* rhombohedral Ni5O8 in R-3m, temperature: 300: Boltzmann equation in r2SCAN+U mean width of the phonons, as a share of their frequency, in r2SCAN+U at 300 K 0.7 %, share of the lattice thermal conductivity that is tunnelling between modes at 300 K by the Boltzmann equation in r2SCAN+U 1.09 %
* orthorhombic PbIn2S4 in Pnma: DFT (r2SCAN) static permittivity 50.7
* 2H-BaMnO3 in P63/mmc: r2SCAN+U bulk modulus 93 GPa
* chalcopyrite Ga0.5Al0.5As, (102) surface plane: DFT (r2SCAN) surface energy 0.79 J/m²
* rhombohedral PbBi2O4 in R-3m, (11-20) surface plane: r2SCAN+rVV10 (remark: perhaps lowered by a distortion) surface energy 0.19 J/m²
* monoclinic Ga3N2O2F11 in C2/c: r2SCAN+rVV10 net moment 0.00 μB per atom
* orthorhombic Mg2PdAgGeSb in I2_12_12_1: r2SCAN+rVV10 net moment 0.00 μB per atom
* orthorhombic Ni2CrWO8 in Pmmn: DFT (r2SCAN) largest atomic moment 1.61 μB, magnetisation 0.00 T, lead of parallel spins over the best other order -10 meV per magnetic atom
* trigonal Mg3AsP in P3m1, temperature: 900, bands: hse06, carriers: electrons, doping: 19: derived from AMSET without the carriers' screening of phonons (r2SCAN's bands fitted to HSE06's, with spin-orbit coupling), and from the phonons' Boltzmann equation (r2SCAN+rVV10) peak figure of merit with electrons at 900 K for the lattice scaled from 300 K 1.66
* zinc-blende magnesium selenide, temperature: 300: hybrid DFT (HSE06) lattice thermal conductivity in its best direction at 300 K by the Boltzmann equation in HSE06 25.59 W/(m K), mean lattice thermal conductivity with one isotope of each element at 300 K by the Boltzmann equation in HSE06 28.17 W/(m K), share of the heat-carrying phonons' scattering that is by four-phonon collisions at 300 K by the Boltzmann equation in HSE06 15.4 %, free path beyond which half of the heat is carried at 300 K by the Boltzmann equation in HSE06 87.0 nm, lattice thermal conductivity along a at 300 K by the Boltzmann equation in HSE06 25.59 W/(m K), lattice thermal conductivity along b at 300 K by the Boltzmann equation in HSE06 25.59 W/(m K)
* LiCu2O3 in Cc: DFT (r2SCAN) largest atomic moment 0.49 μB, magnetisation 0.00 T, lead of parallel spins over the best other order -62 meV per magnetic atom
* trigonal AsS2 in P-3m1, spin-orbit: if heavy: anisotropic Eliashberg theory in r2SCAN superconducting temperature by anisotropic Eliashberg theory in r2SCAN, with any correction for spin-orbit coupling 9.1 K
* Ba3In2Te4 in P-3m1: a learned potential, on a structure that the potential relaxed and DFT didn't volume by a learned potential, on a structure that it relaxed and DFT didn't 38.52 Å³ per atom, formation energy by a learned potential, on a structure that it relaxed and DFT didn't -1.446 eV per atom, energy above rivals by a learned potential, on a structure that it relaxed and DFT didn't 42 meV per atom
* tetragonal ordered PtSe0.5S0.5 in P4_2/mcm: TASK calculated band gap 0.76 eV
* triclinic AgAu3O6 in P1: DFT (r2SCAN) volume 13.1 Å³ per atom
* cubic Ca3InN in Pm-3m: DFT (r2SCAN) net moment 0.00 μB per atom